Simulation summary

Formula, Symmetry, Theory, Remark, Magnetization M [μ_B/atom]
Bi2Cu2O5, C2/m, r2SCAN+rVV10, -, 0.0
half-Heusler MgNiSb, No. 216, DFT-r2SCAN, -, 0.0
monoclinic Co1 Mn6 Os2, No. 12, DFT-r2SCAN, the magnetic order is undecided, 0.0
MnTiTe2, Pnma, r2SCAN+rVV10, -, 0.0
rhombohedral Fe1 O8 Sc1 Zn5, No. 160, r2SCAN+U, -, 0.0
CdGa6GeAs8, F-43m, DFT (LDA), -, 0.0
hexagonal B4 Sc3 Si1, No. 187, DFT-r2SCAN, -, 0.0
tetragonal Ba2 Ru2 Sb4 Zn1, No. 129, DFT-r2SCAN, -, 0.0
Ni3NbO6, R-3, r2SCAN+U, the magnetic order is undecided, 0.2
CoGaGe, P4/nmm, DFT-r2SCAN, the magnetic order is undecided, 0.0
tetragonal Ag1 Ge1 Sn2 Ta2 Ti1 Zn1, No. 79, DFT-r2SCAN, the magnetic order is undecided, 0.0
tetragonal Al1 Li1 Te4 Zn2, No. 121, r2SCAN+rVV10, -, 0.0